Computed values

According to r2SCAN+U, CaFeO3 [R-3c] has a cell volume per atom of 10.7 Å3/atom.

According to r2SCAN+rVV10 shifted to the HSE06 gap, K2Pt(OH)6 [P-3] has an energy at which direct absorption first reaches 1 per micrometre of 4.88 eV, a calculated absorption onset energy minus bandgap of 0.34 eV, an energy at which direct absorption first reaches 10 per micrometre of 5.06 eV, an α_dir(589 nm) of 0.00 per μm and an ideal PCE at 0.5 μm absorber thickness (direct transitions only) of 0.0 %.

According to r2SCAN+rVV10, C8H16Ag2N8Pt [P-1] has an electron density-of-states effective mass of 2.3 m0, an effective conduction band density of states (300 K) of 8.7e+19 cm⁻³, an E_CB2 − E_CB1 of 0.23 eV, a hole effective mass m_p* of 0.70 m0, a DOS effective mass m*_DOS (holes) of 4.0 m0 and an effective density of states for holes at T = 300 K of 2e+20 cm⁻³.

According to DFT-r2SCAN, BaZnGa2Sn [Imm2] has an unscreened intraband plasma energy of 3.95 eV, a minimum principal-axis bare plasma energy ħω_p,min of 2.57 eV, a lowest-energy plasmon of 11.62 eV, a total solar absorptance of an opaque surface of 38 %, a visible transmittance T_vis at a film thickness of 10 nm of 19 % and a width of the energy range where the principal components of Re ε differ in sign of 0.00 eV.

At the DFT-r2SCAN level, Li4AlRh3O8 [R-3m] shows an electron density-of-states effective mass of 2.7 m0, an effective conduction band density of states (300 K) of 1.1e+20 cm⁻³, an E_CB2 − E_CB1 of 0.22 eV, a hole effective mass m_p* of 3.2 m0, a DOS effective mass m*_DOS (holes) of 6.8 m0 and an effective density of states for holes at T = 300 K of 4.4e+20 cm⁻³.

According to DFT-r2SCAN, La5Co2Te [I4/mcm] has a n(Te 5s) per atom summed over filled states of 1.6, a barycentre of the filled part of the Te 5s band referenced to the Fermi energy of -12.04 eV, a n(Te 5p) per atom summed over filled states of 4.4 and a barycentre of the filled part of the Te 5p band referenced to the Fermi energy of -3.93 eV.

At the r2SCAN+rVV10 level, NaPaS3 [R-3] shows an effective mass of conduction electrons within the a–b plane of 7.4 m0 and a conduction-band effective mass along c of 42 m0.

According to DFT-r2SCAN, Zr2Pd9Te [P4/mmm] has a CIELAB lightness L* of 81, an a* of -2, a color parameter b* of 0.00 and a C* of 2.

At the DFT-r2SCAN level, Mg7In3 [C2/m] shows an absorption cross section per unit volume of a small sphere in water from 400 to 700 nm of 6.1 μm²/μm³ and an absorption cross section per unit volume of a small sphere in water from 700 to 1350 nm of 1.8 μm²/μm³.

At the r2SCAN+U level, Ba3NpF10 [Cmcm] shows a Np–F nearest-neighbor distance of 2.19 Å and a Ba–F nearest-neighbor distance of 2.63 Å.

At the r2SCAN+rVV10 level, C9H16ClNO5 [P-1] shows a n(C 2p) per atom summed over filled states of 2.7, an occupied C 2p band center relative to the valence band maximum of -4.99 eV, a n(H 1s) per atom summed over filled states of 0.5, an occupied H 1s band center relative to the valence band maximum of -6.63 eV, a n(O 2p) per atom summed over filled states of 4.8 and an occupied O 2p band center relative to the valence band maximum of -4.62 eV.

According to DFT-HSE06, SrGeSeO6 [P-31c] has a calculated direct gap E_g^dir of 4.96 eV and a calculated SOC-corrected band gap of 4.87 eV.

According to DFT-r2SCAN, LiBa4Mo2N7 [P2/c] has an energy above the ground-state hull of 0.0 meV atom⁻¹, a crystal binding energy relative to isolated atoms of 4.93 eV per atom and a ρ of 5.46 g/cm³.

According to DFT-r2SCAN, ZrRhCu [Cmcm] has an absorptive part of the interband relative permittivity at 3 eV of 17 and an absorptive part of the interband relative permittivity at 5 eV of 10.

According to DFT-r2SCAN, Ca4Zn3 [R-3m] (remark: metallic, and in good metals electrons carry most of the heat) has a bulk/shear modulus ratio of 1.61, a longitudinal acoustic velocity of 4.14 km s⁻¹, a S-wave velocity V_S of 2.41 km s⁻¹, an average speed of sound of 2.68 km s⁻¹, a Θ_D of 263 K and a minimal lattice thermal conductivity (k_min) of 0.54 W/(m K).

According to DFT-r2SCAN, In2RhS4 [Imma] has a barycentre of the filled part of the S 3p band referenced to the Fermi energy of -4.25 eV.

At the r2SCAN+rVV10 level, Ba3Bi2O [Pbam] shows an electron density-of-states effective mass of 1.7 m0, an effective conduction band density of states (300 K) of 5.3e+19 cm⁻³, an E_CB2 − E_CB1 of 0.00 eV, a hole effective mass m_p* of 0.64 m0, a DOS effective mass m*_DOS (holes) of 0.93 m0 and an effective density of states for holes at T = 300 K of 2.3e+19 cm⁻³.

According to r2SCAN+U, Ca2CrZrO6 [P21/c] has an average electron effective mass of 13.00 m0.

According to DFT-HSE06, ZrRhP [Pnma] has a calculated band gap E_g of 0.00 eV.

At the r2SCAN+U+rVV10 level, Cu2PuCl8 [P-1] shows a total magnetic moment per atom of 0.18 Bohr magnetons per atom.

According to r2SCAN+rVV10, C13H14CoN2O8S2 [P-1] has a V_zz at the Co nucleus of 12.0 ×10²¹ V/m², a η_Q(Co) of 0.52, a magnitude of C_Q(Co) of 122 MHz and a highest nuclear quadrupole resonance frequency of cobalt of 25.3 MHz.

At the r2SCAN+U level, K2NaFeO3 [Cmme] shows a V_zz at the Na nucleus of -1.15 ×10²¹ V/m², a η_Q(Na) of 0.32, a magnitude of C_Q(Na) of 2.90 MHz, a highest nuclear quadrupole resonance frequency of sodium of 1.48 MHz, a V_zz at the Fe nucleus of -5.40 ×10²¹ V/m² and a η_Q(Fe) of 0.28.

At the r2SCAN+rVV10 level, TiSe5 [Cmcm] shows an average Bader charge of Ti of 1.65 e and an average Bader charge of Se of -0.33 e.

According to DFT-r2SCAN, YMgZn2Ga2 [P-3m1] has a CIELAB lightness L* of 80, an a* of -2, a color parameter b* of -4 and a C* of 4.

At the DFT-r2SCAN level, Ni5P4 [P63mc] shows a heat of formation of -0.50 eV per atom.

According to r2SCAN+rVV10, KMg4Sb3 [P4/mmm] has an average electron effective mass of 0.41 m0.

At the r2SCAN+U level, La3FeO7 [Cmcm] shows a C44 of 49.1 GPa, a C55 of 57.0 GPa and a C66 of 52.6 GPa.

According to DFT-HSE06, BaMn2Si2O7 [C2/c] has a calculated direct gap E_g^dir of 4.18 eV.

At the DFT-r2SCAN level, TaCoRhCu [Pmmm] shows a Rh–Cu nearest-neighbor distance of 2.58 Å and a Ta–Co nearest-neighbor distance of 2.58 Å.

According to DFT-r2SCAN, NbNiSb [Pnma] has an absorptive part of the interband relative permittivity at 0.5 eV of 71, an absorptive part of the interband relative permittivity at 0.75 eV of 49, an absorptive part of the interband relative permittivity at 1 eV of 38, an absorptive part of the interband relative permittivity at 1.25 eV of 28, an absorptive part of the interband relative permittivity at 1.5 eV of 27 and an absorptive part of the interband relative permittivity at 2 eV of 19.

At the r2SCAN+U+rVV10 level, CdCl2-type NiI2 shows an abs(m_spin) on Ni (SOC) of 1.51 Bohr magnetons and an abs(m_spin) on I (SOC) of 0.15 Bohr magnetons.

At the r2SCAN+U level, Na2Li3FeO4 [Pnnm] shows a total magnetic moment per atom of 0.00 Bohr magnetons per atom.